Calculated properties

1. tetragonal RbNa2CrO4 (I-42m): r2SCAN+U shifted to the HSE06 gap real part of the refractive index at 589 nm with the electric field perpendicular to c 1.78, n_c(589 nm) 1.75
2. monoclinic SrICl (P21/m): r2SCAN shifted to the HSE06 gap + spin-orbit coupling refractive index n for 589 nm light polarised almost normal to the a–b plane 1.84, index of refraction for b-polarized light (589 nm) 1.84, index of refraction at 589 nm along a principal axis tilted 4° from a 1.88
3. monoclinic Y2HfO5 (P21/c): r2SCAN shifted to the HSE06 gap index of refraction at 589 nm along a principal axis tilted 33° from a 1.99, index of refraction for b-polarized light (589 nm) 2.00, n at 589 nm along the indicatrix axis 48° from the crystallographic c axis 2.03
4. orthorhombic LiVPO4 (Cmcm): r2SCAN+U shifted to the HSE06 gap refractive index along the a axis at 589 nm 1.73, index of refraction for b-polarized light (589 nm) 1.74, n_c(589 nm) 1.78
5. triclinic CsPr(CO3)2 (P-1): r2SCAN shifted to the HSE06 gap refractive index at 589 nm in a direction 20° from the b axis 1.66, index of refraction at 589 nm along a principal axis tilted 40° from a 1.68, n at 589 nm along the indicatrix axis 23° from the crystallographic c axis 1.73
6. monoclinic Na4AgPd3O8 (C2/m): r2SCAN shifted to the HSE06 gap index of refraction at 589 nm along a principal axis tilted 22° from a 2.33, n at 589 nm along the indicatrix axis 55° from the crystallographic c axis 3.16, refractive index at 589 nm in a direction 32° from the b axis 4.17
7. monoclinic RbNpCl5 (C2/c): r2SCAN+rVV10 shifted to the HSE06 gap n at 589 nm along the indicatrix axis 14° from the crystallographic c axis 1.72, index of refraction for b-polarized light (589 nm) 1.81, index of refraction at 589 nm along a principal axis tilted 39° from a 1.82
8. rhombohedral Ba3InRhO6 (R-3c): r2SCAN shifted to the HSE06 gap real part of the refractive index at 589 nm with the electric field perpendicular to c 2.15, n_c(589 nm) 2.30
9. orthorhombic Sr2CaBi2 (Ibam): r2SCAN+rVV10 shifted to the HSE06 gap refractive index along the a axis at 589 nm 4.35, index of refraction for b-polarized light (589 nm) 3.56, n_c(589 nm) 3.52
10. trigonal K6TlBr8 (P-31m): r2SCAN+rVV10 shifted to the HSE06 gap real part of the refractive index at 589 nm with the electric field perpendicular to c 1.24, n_c(589 nm) 1.34
11. Cm2O3 (P-3m1): r2SCAN shifted to the HSE06 gap real part of the refractive index at 589 nm with the electric field perpendicular to c 2.23, n_c(589 nm) 2.21
12. monoclinic K2VBr6 (C2/m): r2SCAN+U+rVV10 shifted to the HSE06 gap n at 589 nm along the indicatrix axis 5° from the crystallographic c axis 1.87, refractive index n for 589 nm light polarised nearly normal to the b–c plane 2.59, index of refraction for b-polarized light (589 nm) 2.59
13. tetragonal SrAl2Te4 (I4/m): r2SCAN+rVV10 shifted to the HSE06 gap real part of the refractive index at 589 nm with the electric field perpendicular to c 2.72, n_c(589 nm) 2.96
14. Ca3Tm2UN6 (C2/m): r2SCAN shifted to the HSE06 gap n(589 nm, E ⊥ ab) 2.58, index of refraction for b-polarized light (589 nm) 2.73, refractive index along the a axis at 589 nm 2.73
15. CuMoF6 (I4/mmm): r2SCAN+U shifted to the HSE06 gap real part of the refractive index at 589 nm with the electric field perpendicular to c 1.64, n_c(589 nm) 1.52
16. monoclinic BiPaTe4 (P2/m): r2SCAN+rVV10 shifted to the HSE06 gap n at 589 nm along the indicatrix axis 9° from the crystallographic c axis 3.61, refractive index n for 589 nm light polarised nearly normal to the b–c plane 4.66, index of refraction for b-polarized light (589 nm) 4.70